intermetallic NbAuPd (Cmme); r²SCAN; density of states within about 0.2 eV of the Fermi level 0.588 states/eV per atom
platinum (Pt) (P6₃/mmc); LDA+SOC; density of states within about 0.2 eV of the Fermi level 1.581 states/eV per atom; mean Fermi velocity 3.188 10⁵ m/s
intermetallic Zr₃RuCd₂ (P4/mmm); LDA; density of states within about 0.2 eV of the Fermi level 0.881 states/eV per atom
intermetallic LaHf₂Ga₂ (I4/mmm); r²SCAN+rVV10; density of states within about 0.2 eV of the Fermi level 1.092 states/eV per atom